When a surface Zn atom (bonded to 3 O, and to O of the adsorbate; 1.3 Å below the adsorbate-free surface's top heavy atom) beside intact adsorbed hexafluoroacetylacetone (enol) on ZnO(0001) (wurtzite, hydroxylated, 5.6 bridging OH/nm²) (coverage 0.92 per nm²) is calculated with PBEsol ΔSCF on r2SCAN+rVV10 geometries (remark: its lab check passed, but had no case like this; the slab has an unscreened polarization field; the slab's own field lowers the top's lines by roughly 0.2 eV against the substrate's; a bond of the surface opens), the ΔE_B(Zn 2p3/2) relative to the substrate line is -0.05 eV.